formula	space group	functional	remark	net moment [μB per atom]
Y-211 (Y211)	-	r2SCAN0	in its own antiferromagnetic order	0.00
MnBr2	P-3m1	DFT-PBEsol	in its own antiferromagnetic order	0.00